First-principles data

LiTlZnTe2 (C2/m, #12) by r2SCAN+rVV10 shifted to the HSE06 gap => calculated offset of the absorption onset above the band gap 0.29 eV, energy at which direct absorption first reaches 10 per micrometre 2.57 eV, direct absorption coefficient at 589 nm 0.62 per μm, η_max of an ideal 0.5 μm thick solar cell (direct transitions only) 17.2 %